Simulation summary

(010)-oriented Bi8In3IrTa3AsO28 surface (P1) by r2SCAN (remark: perhaps lowered by a distortion) -> specific surface energy 0.8 J/m²
GaSnTaO6 (Pbcn) by HSE06 -> formation energy -2.2 eV atom⁻¹
Mg4Ag11Be (Amm2) by r2SCAN -> crystallographic density Dx 7.91 g/cm^3, E_compound − E_competing phases 58 meV/atom, E_coh 2.71 eV atom⁻¹, DOS(EF) 0.24 per eV per atom
TlAlS2 (thallium aluminum sulfide) (C2/c) by HSE06 -> calculated VBM–CBM gap 2.5 eV
NaSr5GeSe5 (Pm) by r²SCANh -> net magnetic moment μ 0.0 μ_B/atom
LuScN2 (R-3m) by r2SCAN -> average volume per atom 12 A^3/atom
intermetallic Ca2Rh2Al (Immm) by r2SCAN -> modulus of elasticity in shear 34 GPa, Young's modulus (Y) 89 GPa
Zr8B5AsN4 (P6_3/mmc) by r2SCAN -> net magnetic moment μ 0.0 μ_B/atom
LiCuCdSiSe4 (Pc) by HSE06 -> calculated smallest direct band-gap energy Eg,dir 2.44 eV, calculated band gap with SOC 2.39 eV
FePt4 (I4/m) by r2SCAN -> formation energy -0.2 eV atom⁻¹
La16Al7N12 (lanthanum aluminum nitride) (P-3m1) by LDA -> net magnetic moment μ 0.0 μ_B/atom
RaCu2ThS4 (P21) by HSE06 -> calculated VBM–CBM gap 2.6 eV
CdGaON (P-3m1) by DD-r²SCANH with spin-orbit coupling -> DD-r²SCANH Eg(min. direct) − Eg(fundamental) 0.10 eV
TiGe2O6 (Cc) by r2SCAN -> incompressibility 16 GPa
W4Ni2Rh3Ir7 (Pm), (001) surface, no spin by r2SCAN -> specific surface energy 2.7 J/m²
YIn2SbO7 (Cmcm) by r2SCAN -> formation energy -2.3 eV atom⁻¹
Ba7Nb2O12 (barium niobium oxide) (P2/c), (11-1) surface by r2SCAN -> specific surface energy 0.7 J/m²
intermetallic Ba2Rh2In (C2/c) by r2SCAN -> average volume per atom 27 A^3/atom
ordered Cd0.75Zn0.25S (P-43m) by r2SCAN -> formation energy -0.8 eV atom⁻¹
Sr16CuHf15O45F3 (P1) by r2SCAN -> net magnetic moment μ 0.0 μ_B/atom
WSi2N4 (R3m), C_N by the study of a defect (r²SCAN+rVV10, against HSE06's band edges) -> defect formation energy (DFE) with EF at the center of the band gap, under defect-favoring growth conditions 1.17 eV
InO(NO3) (P2_1/c) by HSE06 -> calculated smallest direct band-gap energy Eg,dir 4.19 eV, calculated band gap with SOC 3.90 eV
KSr3N6 (potassium strontium nitride) (P4/nmm) by r²SCAN+rVV10 -> net magnetic moment μ 0.0 μ_B/atom
Ga2AlN3 (Cmc21), (100) surface by r²SCAN+rVV10 -> ionisation energy 6.2 eV